DFT results

A palladium-for-zirconium substitution in monoclinic zirconium(IV) oxide [#14] (N↑ − N↓ equivalent to 1 μB at q = -1 and 0 μB at q = -2, higher-lying local minimum at q = -2) was studied in r²SCAN (remark: a lower electronic state was found; such values missed their lab check), where its ΔE_rel at q = -1, initial geometry q = -2 equals 0.94 eV, its Huang–Rhys factor on the q = -1 potential energy surface, starting from the q = -2 structure equals 21, its effective mode energy in charge state -1, one-dimensional -1/-2 configuration coordinate equals 38 meV, its ΔE_rel at q = -2, initial geometry q = -1 equals 0.90 eV, its Huang–Rhys factor on the q = -2 potential energy surface, starting from the q = -1 structure equals 21 and its effective mode energy in charge state -2, one-dimensional -1/-2 configuration coordinate equals 34 meV.